Computed values

Q: What does HSE06 on r2SCAN+rVV10 geometries give for α-PbO2-type TiO2 co-doped with 1 B on Ti sites and 1 F on O sites in 16 formula units (lowest arrangement found, stress-free) (remark: the same calculation in r2SCAN+rVV10 missed its lab check; the rutile cell can't hold a distortion that may lower it; these methods wrongly put other TiO2 phases below rutile; the α-PbO2-type cell's phonons weren't tested)?
A: The energy relative to the rutile phase is 17.1 meV per formula unit.

Task: estimate the LDA result for α-PbO2-type TiO2 with 1 Sc and 1 V both substituting for Ti per 16 formula units (lowest arrangement found, stress-free) (remark: the same calculation in r2SCAN+rVV10 missed its lab check; these methods wrongly put other TiO2 phases below rutile; the α-PbO2-type cell's phonons weren't tested).
Answer: energy relative to the rutile phase -31.4 meV per formula unit